Q: What does GGA-PBEsol give for the (100) Ti2VO4 surface (space group Fdd2, orthorhombic) (t_film = 7.1 Å)?
A: The surface energy per unit area is 1.38 J/m^2.

Task: estimate the r²SCAN result for Nb substituting for Cr in CrN2 (space group P63/mmc) (1 in 18) (remark: doubtful).
Answer: substitution energy E_sub 0.24 eV